When an N atom (bonded to 2 C, and to Cu of the surface) of intact adsorbed pyridine on Cu2O(111) (clean surface) (surface coverage 0.81 nm⁻²) is calculated with r2SCAN ΔSCF on r2SCAN+rVV10 geometries (remark: not checked against measurements; another termination may be more stable; the surface is metastable, as it has a lower form; includes a rearrangement of the slab; less sure, as electrons probably drifted into a level that the hole pulls down), the N 1s binding energy shift referenced to N bonded to 2 C in gaseous C5H5N is 0.87 eV and the final-state (screening) part of the N 1s shift (relative to N bonded to 2 C in gaseous pyridine) is -2.10 eV.
We ran PBEsol ΔSCF on r2SCAN+rVV10 geometries on an N atom (bonded to 2 C and Ta; accepting an H bond from O; one of 2 alike) of intact adsorbed Ta(NMe2)5 on amorphous InGaZnO4 with 6.9 OH per nm² (coverage 0.86 per nm²) (remark: not checked against measurements; one small patch, and a learned potential made the glass; the surface is metastable, as it has a lower form; at best metastable, as a reacted form is lower) and found that its N 1s core-level shift vs. N bonded to 2 C and Ta in gas-phase Ta(NMe2)5, averaged over 5 such atoms is -0.09 eV.
When an N atom (bonded to 3 Si at 1.80 to 1.81 Å; 3.2 Å from the defect's centre; 1.0 Å into the 4H-SiC from the interface at the C face (000-1) of 4H-SiC) at interstitial H (charge -1; 0.2 Å into the amorphous SiO2 from the interface at the C face (000-1) of 4H-SiC) in a stack of nitrided SiO2 on the polar faces of 4H-SiC is calculated with r2SCAN ΔSCF on HSE06 geometries (remark: atoms' shifts narrowly missed their lab check; one small model of the interface; atoms move off their sites), the N 1s CLS vs. the same atom with the defect absent is -0.38 eV.
When an N atom (in C6H18HfN3; bonded to 2 C and Hf; one of 2 alike) of the adsorbed product of the step O-H* + Hf(NMe2)4 → O-Hf(NMe2)3* + HNMe2 on monoclinic ZrO2(001) hydroxylated to 7.5 bridged OH groups/nm² (surface coverage 0.93 nm⁻²) is calculated with HSE06 ΔSCF on r2SCAN+rVV10 geometries (remark: not checked against measurements; the product may have lower forms), the ΔEB(N 1s) vs. N bonded to 2 C and 1 Hf in Hf(NMe2)4(g) is -0.67 eV.
When an N atom (bonded to 2 C and Al) of intact adsorbed Al(NMe2)3 on hydroxylated m-HfO2(-111) with terminal and bridging OH coverages of 2.3 and 2.3 nm⁻² (surface coverage 0.76 nm⁻²) is calculated with PBEsol ΔSCF on r2SCAN+rVV10 geometries (remark: not checked against measurements), the N 1s core-electron binding energy shift (ΔCEBE) from N bonded to 2 C and Al in an isolated Al(NMe2)3 molecule is -1.28 eV.
We ran r2SCAN ΔSCF on r2SCAN+rVV10 geometries on an N atom (in N2; bonded to N, and to Pt of the surface) of reacted N2O (split into N2 (on Pt) and O (on Pt)) on pristine platinum (111) substrate (surface coverage 0.94 nm⁻²) (remark: not checked against measurements; other products may be lower) and found that its N 1s XPS BE shift (ref. N bonded to N in N2O gas, adsorbate-free surface WF added) is -1.95 eV, its N 1s XPS shift, initial-state part (ref. N bonded to N in N2O gas, Φ of adsorbate-free surface added) is 2.19 eV and its N 1s binding-energy shift due to final-state effects (relative to N bonded to N in N2O gas, with the adsorbate-free surface's work function added) is -4.14 eV.
When an N atom (bonded to H and 2 C, and to Mo of the surface) of intact adsorbed HNEt2 on pristine molybdenum (110) substrate (surface coverage 0.89 nm⁻²) is calculated with r2SCAN ΔSCF on r2SCAN+rVV10 geometries (remark: not checked against measurements), the core-level N 1s binding-energy shift (relative to N bonded to H and 2 C in gaseous HNEt2, after adding the adsorbate-free surface's work function) is 0.03 eV, the initial-state part of the N 1s shift (relative to N bonded to H and 2 C in gaseous HNEt2, after adding the adsorbate-free surface's work function) is 2.83 eV and the final-state (screening) part of the N 1s shift (relative to N bonded to H and 2 C in gaseous HNEt2, after adding the adsorbate-free surface's work function) is -2.80 eV.
We ran PBEsol ΔSCF on r2SCAN+rVV10 geometries on an N atom (bonded to 2 C, and to Ge of the surface) of intact adsorbed pyridine on chlorine-passivated Si0.5Ge0.5(100)-2×1 surface (one Cl on each dimer atom) (surface coverage 0.82 nm⁻²) (remark: not checked against measurements; one random arrangement of the alloy; a bond of the surface opens; less sure, as electrons probably drifted into a level that the hole pulls down) and found that its N 1s binding energy shift referenced to N bonded to 2 C in gaseous C5H5N is 1.52 eV.